With r2SCAN, we obtain for Sr₂MgAg₄Ge₃ (strontium magnesium silver germanide) (P4̄m2) a C11 of 103 GPa, a C12 of 27.8 GPa, a C13 of 51.4 GPa, a C33 of 91.9 GPa, a C44 of 25.5 GPa and a C66 of 23.1 GPa. With r2SCAN, we obtain for ScGe (scandium germanide) (Pnma) a volume of 19.0 Å3/atom. Calculations on C₂H₈N₂O₃Pt (P2₁2₁2₁) with r2SCAN+rVV10 yield a 2p-projected electron count per C site in the occupied bands of 2.1, a centre of gravity of the occupied C 2p states with respect to the top of the valence band of -6.41 eV, a 2p-projected electron count per O site in the occupied bands of 4.7 and a centre of gravity of the occupied O 2p states with respect to the top of the valence band of -4.29 eV. With r2SCAN, we obtain for Ca3Au4Sb2 (C2/m) a C_abs/V of a small sphere in water (400–700 nm) of 18 μm²/μm³ and a C_abs/V of a small sphere in water (700–1350 nm) of 6.1 μm²/μm³. With r2SCAN + spin-orbit coupling, we obtain for Ag₂Bi₂PdO₆ (silver bismuth palladium oxide) (C2/m) an energy separation of the spin-split valence bands of 0.00 meV, a spin-splitting coefficient αVB of 0.00 eV Å, a conduction-electron spin splitting of 0.00 meV and a SOC-induced spin-splitting parameter α (conduction band) of 0.00 eV Å. With r2SCAN, we obtain for YCm4N5 (I4/m) a volume of 15.7 Å3/atom. Calculations on LiFe5O8 (P4332) with r2SCAN+U yield a formation energy of -1.79 eV per atom. Calculations on Nb₃SeI₄Cl₃ (P3m1) with r2SCAN+rVV10 yield an energy separation ΔE to the next valence band of 0.00 eV.